Calculated properties

Q: What does DFT-LDA give for a manganese-on-silver substitution in barium rhodium silver nitride (Ba$_2$RhAgN) (P4/mmm, #123) (1 out of 6)?
A: The density of states within about 0.4 eV of the Fermi energy is 0.530 states/eV per atom, the degree of spin polarisation around E$_F$ is -21.47 %, the net μ$_{spin}$ per cell is 4.227 μ_B and the highest spin moment of any atom is 4.178 μ_B.

Q: What does HISS give for a (111) slab of NbW intermetallic (Fd-3m, #227) (film thickness 7.4 Å)?
A: The WF is 3.43 eV.

Q: What does rVV10 give for a 2D sheet of AlB$_2$N$_3$ (P6$_3$/mcm, #193) (1L nanosheet)?
A: The ionization energy is 5.48 eV.

Q: What does DFT (PBEsol) give for a (010) slab of scandium gallium aluminum nitride (Sc$_2$GaAlN$_4$) (C2/m, #12) (film thickness 4.6 Å)?
A: The ionization energy is 3.94 eV.

Q: What does PET-OMat-S (machine-learned potential) give for Fe$_6$PtPdNi$_4$ intermetallic (P4mm, #99)?
A: The elastic tensor component C$_{44}$ is 112.4 GPa and the Hill-averaged Poisson ratio is 0.272.

Task: estimate the optB88-vdW result for neutral copper on the aluminum site in IrCuAl$_2$ intermetallic (Fm-3m, #225) (calculated in a cell of 32 atoms).
Answer: density of states within about 0.4 eV of the Fermi energy 0.354 states/eV per atom

Task: estimate the HSEsol result for Ti$_8$SiC$_3$ (R-3m, #166).
Answer: density of states within about 0.4 eV of the Fermi energy 0.421 states/eV per atom

Q: What does DFT (PBEsol) give for a (110) slab of copper bismuth oxide (CuBi$_3$O$_6$) (P2/m, #10) (film thickness 6.3 Å)?
A: The theoretical VBM–CBM gap is 0.69 eV.

Q: What does HSEsol give for a neutral vacancy on the fluorine sublattice (site 6 of 6) in a sheet of manganese tantalum fluoride (MnTa$_2$F$_{12}$) (calculated in a cell of 30 atoms)?
A: The conduction band minimum below the vacuum level is 3.73 eV.

Q: What does optB88-vdW give for a silver-on-palladium substitution in palladium tin antimonide (Pd$_2$Sn$_4$Sb) (R-3m, #166) (1 out of 8) (remark: doubtful: it includes the strain energy of another functional's geometry)?
A: The substitutional energy is 0.92 eV.

Task: estimate the MS-B86bl result for a (001) slab of TaW$_3$Mo$_8$ intermetallic (Immm, #71) (film thickness 14.2 Å) (remark: doubtful: it includes the strain energy of another functional's geometry).
Answer: surface formation energy 3.56 J/m²

Q: What does SevenNet-0 (machine-learned potential) give for ordered InAs$_{0.5}$Sb$_{0.5}$ (P4/nmm, #129)?
A: The cell volume per atom is 27.8 Å3/atom.